DFT results

compound & symmetry & system & method & remark & result & experimental value \\
\hline
Sr$_{2}$Au$_{3}$Si & R$\bar{3}$m & - & optB88-vdW & without LO-TO splitting & highest optical phonon frequency at Γ 183 cm-1 & - \\
LiLaSTe & P3m1 & - & LDA+SOC & - & lowest Γ-point phonon frequency excluding acoustic modes (imaginary reported as negative) 89.41 cm-1 & - \\
Rb3Li2I5 & Immm & - & PBEsol & - & bulk modulus K 14 GPa & - \\
Ge5C3 & R3m & - & GFN1-xTB (tight binding) & - & volume 16.1 Å³/atom & - \\
MgSc$_{2}$Au & P4/mmm & - & PBEsol & - & C$_{13}$ 54.39 GPa; C$_{33}$ 83.33 GPa; C$_{44}$ 48.82 GPa; intraband plasma frequency ω$_{p}$ (isotropic average) 3.925 eV; basal-plane Drude plasma energy ħω_p 4.251 eV; Drude plasma frequency for light polarized along c 3.173 eV & - \\
Ag$_{2}$TeI$_{4}$ & I4/m & +1.6% biaxial strain in the (100) plane & LDA & - & computed E$_{gap}$ 1.40 eV & - \\
TiB$_{3}$N$_{4}$ & Pm & - & LDA & doubtful: it includes the strain energy of another functional's geometry & heat of formation -1.50 eV/atom & - \\
Ti$_{2}$InO & P6$_{3}$/mmc & - & HSE06 & - & heat of formation -1.32 eV/atom & - \\
PdAu$_{4}$Sn & C2/m & - & WC & - & D(E) averaged from about 0.2 eV below to about 0.2 eV above E$_{F}$ 0.352 states/eV per atom & - \\
SbCoF6 & R-3 & - & r2SCAN & - & volumetric mass density 4.274 g/cm^3; average nearest-neighbor distance ⟨d$_{NN}$⟩ 1.990 Å; unit cell dimension a 5.301 Å; c lattice constant 14.11 Å; avg. NN distance at the Co site (6 neighbors) 1.977 Å & - \\
LiN3 & C2/m & - & HSE06 & - & volume 11.0 Å³/atom & - \\
CrWPt10 & I4/mmm & - & MACE-MPA-0 (machine-learned potential) & - & volume 15.4 Å³/atom & - \\
La$_{6}$Cu$_{2}$SiGeSe$_{14}$ & P3 & - & PET-MAD-S 1.6 (machine-learned potential) & - & volume 25.8 Å³/atom & - \\
ZrTe2 & P63mc & - & HSE06+D3(BJ) & without LO-TO splitting & highest optical phonon frequency at Γ 244 cm-1 & - \\
ScIn2N3 & P-3m1 & - & MS2 & - & computed E$_{gap}$ 1.30 eV & - \\
Co$_{4}$HfGa$_{3}$ & Im$\bar{3}$m & - & PBEsol+DMFT & - & long-time d-shell moment in the paramagnet (maximum over sites) 0.197 Bohr magnetons; max. d-shell μ$_{inst}$ 1.393 Bohr magnetons; quasiparticle mass enhancement 1.422 & - \\
BaAlGaPo4 & I222 & - & HSE06 & - & lowest Γ-point phonon frequency excluding acoustic modes (imaginary reported as negative) 21.28 cm-1 & - \\
TiNb$_{2}$Sb & Ama2 & - & HSE06 & doubtful: it includes the strain energy of another functional's geometry & heat of formation -0.42 eV/atom & - \\
RbCsBr$_{2}$ & R$\bar{3}$m & - & HSE06 & - & computed E$_{gap}$ 5.39 eV & - \\
W$_{2}$PbP & Cmm2 & - & optB88-vdW & - & D(E) averaged from about 0.4 eV below to about 0.4 eV above E$_{F}$ 0.620 states/eV per atom & - \\
TiCu$_{2}$Al & P4mm & - & r2SCAN & - & bulk resistivity at room temperature 21.4 uOhm cm & - \\
KBiSTe & R3m & - & LDA & - & computed direct gap E$_{g}$,dir 1.441 eV & - \\
ZrAgGe2 & P4/nmm & - & HSE06 & - & polycrystalline shear modulus in the Voigt-Reuss-Hill approximation 65.50 GPa; modulus of elasticity (Hill average) 165.5 GPa; C$_{11}$ 190.4 GPa; C$_{12}$ 107.8 GPa; C$_{13}$ 75.04 GPa; C$_{33}$ 162.3 GPa & - \\
PtAu & P4/mmm & 1 + 1 superlattice & PBEsol & - & ρ$_{ab}$ (phonon-limited, 300 K) 5.384 uOhm cm; phonon-limited electrical resistivity ρ$_{c}$ at 300 K 5.376 uOhm cm; electron-phonon coupling strength λ 0.256; electronic MFP λ$_{e}$ (T = 300 K) 17.29 nm & Au0.5Pt0.5 (alloy): resistivity = 43.5 μΩ cm (quenched single-phase solid solution, approximate maximum near 50% Au) \\
NbNiPt & C2/c & - & r2SCAN & - & lowest Γ-point phonon frequency excluding acoustic modes (imaginary reported as negative) 88.67 cm-1 & - \\
CoPdNi$_{4}$ & Cmmm & +2.25% biaxial strain in the (001) plane, other dimensions held & PBEsol & - & lowest Γ-point phonon frequency excluding acoustic modes (imaginary reported as negative) 136.8 cm-1 & - \\
HfZrCN & Pmn21 & - & BEEF-vdW & - & D(E) averaged from about 0.2 eV below to about 0.2 eV above E$_{F}$ 0.238 states/eV per atom & - \\
La$_{2}$Rh$_{2}$Ag & P2/m & +2.4% biaxial strain in the (001) plane & HSE06 & - & computed E$_{gap}$ 0.00 eV & - \\
TaMo8 & I4/mmm & +1.5% shear strain between [001] and [100] & PBEsol & without LO-TO splitting & highest optical phonon frequency at Γ 275 cm-1 & - \\
ZnAlBO$_{4}$ & I$\bar{4}$ & - & LDA & - & volume 9.8 Å³/atom & - \\
VCu$_{3}$ & I4/mmm & on the lattice of VNi3 & r2SCAN & - & D(E) averaged from about 0.2 eV below to about 0.2 eV above E$_{F}$ 0.701 states/eV per atom; ⟨v$_{F}$⟩ 2.392 10⁵ m/s; DOS spin polarization near E$_{F}$ 49.06 %; maximum spin magnetic moment on a single atom 1.604 Bohr magnetons; intraband plasma frequency ω$_{p}$ (isotropic average) 3.821 eV; basal-plane Drude plasma energy ħω_p 4.332 eV & - \\
B$_{7}$P$_{2}$As$_{3}$Sb$_{2}$ & R3m & - & r2SCAN & - & CBM effective mass 0.32 m0 & - \\